Computed values

The (100) surface of TiNiGe2 [Pmn21] (3.9 Å film) was studied in DFT (PBEsol), where its WF equals 4.5 eV.
The (100) facet of CoNiSi4 [C2/m, monoclinic] (slab thickness = 12.3 Å) was studied in DFT (PBEsol), where its WF equals 4.9 eV.
Within DFT (PBEsol), the (100) facet of CoPdGeSi [P2_1, monoclinic] (slab thickness = 14.1 Å) is found to have a WF of 4.7 eV.
Within DFT-LDA, the (110) facet of molybdenum tetraboride [Immm, orthorhombic] (slab thickness = 10.1 Å) is found to have a WF of 5.3 eV.
Within DFT (PBEsol), the (110) facet of half-Heusler yttrium platinum antimonide (slab thickness = 11.5 Å) is found to have a WF of 3.7 eV.
Within DFT (PBEsol), a (010) film of CoFe (about 12 Å thick ({110} on the underlying cubic axes)) is found to have a WF of 5.0 eV.
The (010) facet of Pt2GeSi [Pmc2_1, orthorhombic] (slab thickness = 6.1 Å) was studied in DFT (PBE), where its WF equals 4.7 eV.
The (010) facet of TaNbAsP [Imm2, orthorhombic] (slab thickness = 6.8 Å) was studied in r2SCAN meta-GGA, where its WF equals 4.8 eV.
The (10-10) facet of W2Ta [P-3m1, trigonal] (slab thickness = 7.9 Å) was studied in WC, where its WF equals 4.4 eV.
Within DFT (PBEsol), the (100) facet of ScInN2 [C2/m, monoclinic] (slab thickness = 9.7 Å) is found to have a WF of 4.0 eV.
A (001)-oriented film of nickel monosilicide (film thickness ~11 Å) was studied in optB88-vdW, where its WF equals 4.8 eV.
Within DFT-LDA, the (111) surface of Ir2P [Fm-3m] (16.1 Å film) is found to have a WF of 5.3 eV.